Task: estimate the PBEsol result for the (100) surface of Ni2Cu5 (C2/m) (8.2 Å film).
Answer: surface energy 2.06 J/m2

Q: What does PBE give for an ultrathin sheet of MoS2?
A: The lattice constant a is 3.185 Å and the height between the outermost atoms is 3.126 Å.

Task: estimate the r2SCAN result for BaSrTi2Te6 (P-6m2).
Answer: volume 32.1 Å³/atom

Task: estimate the r2SCAN result for an ultrathin sheet of PbS.
Answer: mean electron mass 0.17 m_e

Task: estimate the PBE result for Ge4SSeTe2 (Pmm2).
Answer: volume 25.0 Å³/atom

Task: estimate the GLLB-SC result for ordered In0.5Al0.25Ga0.25P0.75As0.25 (Amm2).
Answer: mean electron mass 0.13 m_e

Q: What does LDA give for CdZn3O4 (R3m) (remark: doubtful: it includes the strain energy of another functional's geometry)?
A: The energy of formation is -1.44 eV/atom.

Q: What does LDA give for a neutral vacancy on the Cl sublattice in antiperovskite Li3OCl (40-atom cell)?
A: The calculated widest gap near the Fermi level is 2.528 eV and the calculated gap between filled and empty levels is 0.000 eV.

Q: What does optB88-vdW give for the (010) facet of WMoC (Pna2_1) (6.1 Å film)?
A: The density of states within about 0.2 eV of the Fermi level is 0.726 states/eV per atom.

Task: estimate the LDA result for a Ta substitutional on Hf (site 2 of 2) in Hf3WSi8 (Amm2) (1 in 12) (remark: doubtful: the cells may differ in a second way, such as a distortion that only some of them made, so their differences needn't come from the stated change).
Answer: density of states within about 0.4 eV of the Fermi level 0.378 states/eV per atom

Q: What does EAM (force field) give for the (110) facet of gamma-TiAl (P4/mmm) (14.0 Å film)?
A: The surface energy is 1.18 J/m2.

Task: estimate the PBEsol result for H substituting for N in rock-salt ZrN (Fm-3m) (1 in 16).
Answer: lattice constant a 4.551 Å, mean distance from the doped site to its 6 nearest neighbours 2.296 Å and change in volume per atom -0.074 %

Q: What does PBE+SOC give for B2 AlRu (Pm-3m)?
A: The density of states within about 0.2 eV of the Fermi level is 0.803 states/eV per atom and the mean Fermi velocity is 5.384 10⁵ m/s.

Task: estimate the PET-MAD-S 1.6 (machine-learned potential) result for CaZn3Cu2 (P6/mmm).
Answer: volume 16.0 Å³/atom

Q: What does rev-vdW-DF2 give for the (010) facet of γ-Y2Si2O7 (10.8 Å film) (remark: doubtful: it includes the strain energy of another functional's geometry)?
A: The surface energy is 1.22 J/m2.

Q: What does PBE+D3(BJ) give for ordered Mg0.5Cd0.5Cl2 (C2/m)?
A: The hole mass (harmonic mean over directions) is 1.459 m_e, the shear modulus (Hill average) is 11.53 GPa, the Young's modulus (Hill average) is 29.55 GPa and the Poisson's ratio (Hill average) is 0.282.